Computed values

When gallium- and niobium-codoped Hf0.5Zr0.5O2, space group Pbcn (No. 60), cation-site fractions 12.5% Ga and 12.5% Nb (zero stress, one Hf12Zr12Ga4Nb4O64 special quasirandom structure (SQS)) is calculated with r2SCAN+rVV10, the cell volume normalized per cation site is 35.35 Å^3.
We ran r2SCAN+rVV10 on P42/nmc ZrO2 containing 1.56% uncompensated V_O per O site (in-plane lattice fixed to that of the (111)-oriented polar phase under -2% biaxial strain, own lowest-energy orientation, Zr32O63 supercell) and found that its cell volume normalized per cation site is 33.29 Å^3 and its average in-plane stress (positive = tensile, negative = compressive) is -3.3 GPa.